PBEsol gives a 4-atom Pt cluster on bare TiN(111), ending in Ti (unreacted with the surface) (remark: the same calculation in r2SCAN+rVV10 missed its lab check; includes a change of the slab's own moment; a larger cell may hold a lower, longer shape; the slab's magnetism may be an artefact) an energy of the heaped or upright form less the flat-lying form of 2.92 eV.